Simulation summary

DFT (r2SCAN) run on Co4Ga3Ge (R3), (21-31) surface finished: surface energy σ = 1.6 J/m^2